Computed values

KOH (caustic potash) (#36) by r²SCAN+rVV10 → elastic shear modulus 14 GPa, E 38 GPa
BaZnO2 (barium zinc oxide) (#152) by HSE06, with a core hole → HSE06 range of O 1s core-level binding energies over all sites 0.00 eV
WSeS (tungsten sulfide selenide) (#187) by r²SCAN+rVV10 → density ρ 8.31 g/cm^3, energy relative to competing phases 20 meV/atom, energy of cohesion 5.45 eV/atom
MgVO3 (R3c) by r2SCAN meta-GGA → bulk modulus K 177 GPa
TiReTcTe (P4/nmm), element: Te by harmonic phonons in HSE06 (as a correction to r²SCAN's) → HSE06-calculated single-axis √⟨u²⟩ of Te at T = 0 K 0.0295 angstrom, HSE06-calculated single-axis √⟨u²⟩ of Te at T = 298 K 0.054 angstrom
Fe2PdPt (P4/mmm) by r2SCAN meta-GGA → bulk modulus K 199 GPa
BaNiO3 (barium nickel trioxide) (#185) by DFT-LDA → E_f -2.03 eV/atom
Au4Pt (101) surface (#87) by r2SCAN meta-GGA → work function 5.14 eV
Tm2BiO2 (I4/mmm), (102) surface by r2SCAN meta-GGA → surface energy 0.93 J/m^2
Li4La3Pt4 (Immm), (011) surface by r2SCAN meta-GGA → surface energy 0.82 J/m^2
Zr3Al4O12 (#125) by r2SCAN meta-GGA → mean atomic volume 11.7 Å^3/atom
La2Ti2O7 (lanthanum dititanate) (#4) by r²SCAN+U, quasi-harmonic to first order → directionally averaged coefficient of linear thermal expansion αL at 300 K from r2SCAN+U 8.4 ppm/K, r2SCAN+U mean CLTE, 300 K to 1000 K 9.5 ppm/K, thermodynamic Grüneisen parameter at 300 K from r2SCAN with a Hubbard U correction 1.37, thermal pressure coefficient (∂P/∂T)_V at 300 K (r2SCAN+U) 3.48 MPa/K
HgSe3 (#5) by r²SCAN+rVV10 → mean atomic volume 26.4 Å^3/atom
Mg4Te3Br2 (#119) by HSE06 hybrid DFT → theoretical band-gap energy 3.33 eV
CuNi2Ra2 (#164) by r2SCAN meta-GGA → E_f 0.07 eV/atom
Ti3N (#182) by r2SCAN meta-GGA → density ρ 4.75 g/cm^3, energy relative to competing phases 14 meV/atom, energy of cohesion 5.79 eV/atom, DOS at EF 0.35 per eV per atom